Calculated properties

Compound & Space group & observed & Theory & Formation energy [eV/atom] \\
\hline
nickel chromium oxide (NiCr$_{2}$O$_{4}$) & I4$_{1}$/amd & NiCr2O4 (cubic, Fd-3m): formation enthalpy -1375.7 kJ/mol (298 K) & r2SCAN+U & -2.03 \\